Calculated properties

At the harmonic transition-state theory on r2SCAN+rVV10//rev-vdW-DF2 level, *N(CH3)2 → *CH3NCH2 + *H over Mo(111) (remark: the same calculation in rev-vdW-DF2 missed its lab check on barriers) shows a log10 of the forward rate coefficient in s⁻¹ at 200 °C of 6.7, a log10 of the forward rate coefficient in s⁻¹ at 300 °C of 7.7, a log10 of the forward rate coefficient in s⁻¹ at 400 °C of 8.5 and a log10(k_rev/s⁻¹) at 300 °C, per site at unit coverages of 3.8.

At the harmonic transition-state theory on r2SCAN+rVV10//rev-vdW-DF2 level, *Al(CH3)F → *Al(CH3) + *F over Ru(0001) (remark: the same calculation in rev-vdW-DF2 missed its lab check on barriers) shows a log10 of the forward rate coefficient in s⁻¹ at 200 °C of 1.5, a log10 of the forward rate coefficient in s⁻¹ at 300 °C of 3.6, a log10 of the forward rate coefficient in s⁻¹ at 400 °C of 5.0 and a log10(k_rev/s⁻¹) at 300 °C, per site at unit coverages of 11.4.